With r2SCAN+rVV10 on rescaled r2SCAN geometries, we obtain for Cl at a vacancy trap on the Ta sublattice of tantalum disilicide [P6_222] (Cl coordinated by 5 Si and 1 Ta) (remark: not checked against measurements) an interstitial Cl–vacancy binding energy without zero-point correction (positive = attractive) of 4.24 eV and an E_b(Cl–vacancy) for interstitial Cl (positive = bound, incl. r²SCAN ZPE) of 4.24 eV.

Calculations on Cl at a vacancy trap on the B sublattice of titanium diboride [P6/mmm] (Cl coordinated by 3 B and 6 Ti) with r2SCAN+rVV10 on rescaled r2SCAN geometries (remark: not checked against measurements) yield an interstitial Cl–vacancy binding energy without zero-point correction (positive = attractive) of 6.49 eV and an E_b(Cl–vacancy) for interstitial Cl (positive = bound, incl. r²SCAN ZPE) of 6.54 eV.